According to r²SCAN+rVV10, amorphous 34.7TiO₂–15.6Nb₂O₅–27.7ZrO₂–22SiO₂ (mol%) (remark: a learned potential made the glass) has a density of 4.187 g/cc, a Young's modulus of elasticity of 94.019 GPa, a mean coordination of the cations of 5.476, an average bond distance of 1.952 angstrom and a formation energy of -3.171 eV/atom.
According to r²SCAN+rVV10, amorphous 64.3ZrO₂–19Y₂O₃–16.7HfO₂ (mol%) (remark: a learned potential made the glass) has a density of 6.022 g/cc, a Young's modulus of elasticity of 135.452 GPa, a mean coordination of the cations of 6.533, an average bond distance of 2.190 angstrom and a formation energy of -3.742 eV/atom.
At the r²SCAN+rVV10 level, amorphous 46.3TiO₂–22Nb₂O₅–31.7GeO₂ (mol%) (remark: a learned potential made the glass) shows a density of 4.092 g/cc, a Young's modulus of elasticity of 75.507 GPa, a mean coordination of the cations of 5.158, an average bond distance of 1.894 angstrom and a formation energy of -2.709 eV/atom.
At the r²SCAN+rVV10 level, amorphous 50In₂O₃–28.3Al₂O₃–10.4Ga₂O₃–11.3SiO₂ (mol%) (remark: a learned potential made the glass) shows a density of 5.49 g/cc.
At the r²SCAN+rVV10 level, amorphous Al₀.₈Si₀.₁₂B₀.₀₈O₁.₀₀₃N₀.₃₇₁ (remark: a learned potential made the glass) shows a density of 3.041 g/cc, a Young's modulus of elasticity of 163.923 GPa, a mean coordination of the cations of 4.250, an average bond distance of 1.793 angstrom and a formation energy of -2.571 eV/atom.
According to r²SCAN+rVV10, amorphous Zn61Ga22In17 oxide (remark: a learned potential made the glass) has a density of 5.777 g/cc, a Young's modulus of elasticity of 100.131 GPa, a mean coordination of the cations of 4.467, an average bond distance of 2.001 angstrom and a formation energy of -1.703 eV/atom.
According to a learned potential, amorphous 58.2SiO₂–22Al₂O₃–19.9Y₂O₃ (mol%) has a density of 3.307 g/cc, an atomic number density ρ0 of 74.741 atoms/nm³ and an average cation CN of 4.809.
According to r²SCAN+rVV10, amorphous 72ZnO–28SiO₂ (mol%) (remark: a learned potential made the glass) has a density of 4.440 g/cc, a Young's modulus of elasticity of 82.184 GPa, a mean coordination of the cations of 4.163, an average bond distance of 1.892 angstrom and a formation energy of -2.071 eV/atom.
According to r²SCAN+rVV10, amorphous Sb₃₀Ga₂₃Te₄₇ (remark: a learned potential made the glass) has a density of 5.69 g/cc.
At the a learned potential level, amorphous Sb17Te83 shows a density of 6.062 g/cc, an atomic number density ρ0 of 28.837 atoms/nm³ and a mean coordination number ⟨r⟩ of 3.016.
At the r²SCAN+rVV10 level, amorphous Sb25Ag5Se50Te20 (remark: a learned potential made the glass) shows a density of 5.44 g/cc.
According to DFT-r2SCAN, amorphous Ni46Co38B16 (remark: a learned potential made the glass) has a density of 8.50 g/cc.
At the r²SCAN+rVV10 level, amorphous Ti61Nb39 oxide (remark: a learned potential made the glass) shows a density of 4.191 g/cc, a Young's modulus of elasticity of 95.292 GPa, a mean coordination of the cations of 5.624, an average bond distance of 1.942 angstrom and a formation energy of -3.098 eV/atom.
According to r²SCAN+rVV10, amorphous P15Ge5Te45S35 (remark: a learned potential made the glass; the alloy has partly unmixed) has a density of 4.16 g/cc.
According to DFT-r2SCAN, amorphous Co₄₁Fe₃₄B₂₅ (remark: a learned potential made the glass) has a density of 7.777 g/cc, a mean coordination of 12.15, an average bond distance of 2.408 angstrom and a formation energy of -0.020 eV/atom.
At the r²SCAN+rVV10 level, amorphous Sb₂₂As₁₄Se₆₄ (remark: a learned potential made the glass) shows a density of 4.92 g/cc.
According to DFT-r2SCAN, amorphous W₇₄B₂₆ (remark: a learned potential made the glass) has a density of 16.9 g/cc.
At the r²SCAN+rVV10 level, amorphous As27Ge25Te48 (remark: a learned potential made the glass) shows a density of 5.234 g/cc, a Young's modulus of elasticity of 23.506 GPa, a mean coordination of 2.797, an average bond distance of 2.609 angstrom and a formation energy of 0.071 eV/atom.
At the r²SCAN+rVV10 level, amorphous 61.3Al₂O₃–16.8ZrO₂–15.1SiO₂–6.7Li₂O (mol%) (remark: a learned potential made the glass) shows a density of 3.304 g/cc, a Young's modulus of elasticity of 140.173 GPa, a mean coordination of the cations of 4.608, an average bond distance of 1.849 angstrom and a formation energy of -3.196 eV/atom.
At the r²SCAN+rVV10 level, amorphous Sb53Ge14Se33 (remark: a learned potential made the glass) shows a density of 5.54 g/cc.
At the r²SCAN+rVV10 level, amorphous GeS2 (remark: a learned potential made the glass) shows a density of 2.67 g/cc.
According to r²SCAN+rVV10, amorphous Al60Si40 oxynitride with 27% N (remark: a learned potential made the glass) has a density of 2.94 g/cc.
At the r²SCAN+rVV10 level, amorphous 62TiO₂–38PbO (mol%) (remark: a learned potential made the glass) shows a density of 5.906 g/cc, a Young's modulus of elasticity of 63.289 GPa, a mean coordination of the cations of 5.530, an average bond distance of 2.164 angstrom and a formation energy of -2.732 eV/atom.
At the DFT-r2SCAN level, amorphous Co₇₂Fe₁₆Nb₁₂ (remark: a learned potential made the glass) shows a density of 8.704 g/cc, a mean coordination of 12.627, an average bond distance of 2.582 angstrom and a formation energy of 0.072 eV/atom.
According to r²SCAN+rVV10, amorphous In56Ga24Zn20 oxide (remark: a learned potential made the glass) has a density of 6.25 g/cc.
At the r²SCAN+rVV10 level, amorphous Ga₉Se₉₁ (remark: a learned potential made the glass) shows a density of 4.30 g/cc.
According to a learned potential, amorphous Si₀.₅Al₀.₂₄Sc₀.₁₇Y₀.₀₉O₁.₀₈₅N₀.₄₄₃ has a density of 3.174 g/cc, an atomic number density ρ0 of 80.906 atoms/nm³ and an average cation CN of 4.573.
According to r²SCAN+rVV10, amorphous Sb₅₈Ge₅S₂₈Se₉ (remark: a learned potential made the glass) has a density of 5.107 g/cc, a Young's modulus of elasticity of 26.223 GPa, a mean coordination of 2.767, an average bond distance of 2.675 angstrom and a formation energy of -0.057 eV/atom.
At the DFT-r2SCAN level, amorphous Co85Hf15 (remark: a learned potential made the glass) shows a density of 10.3 g/cc.
At the r²SCAN+rVV10 level, amorphous 33.3La₂O₃–66.7PbO (mol%) (remark: a learned potential made the glass; the cells have voids) shows a density of 7.10 g/cc.
At the r²SCAN+rVV10 level, amorphous 38.9Al₂O₃–54.2HfO₂–6.9TiO₂ (mol%) (remark: a learned potential made the glass) shows a density of 6.11 g/cc.
According to a learned potential, amorphous 48SrO–35SiO₂–17MgO (mol%) has a density of 3.654 g/cc, an atomic number density ρ0 of 66.619 atoms/nm³ and an average cation CN of 5.453.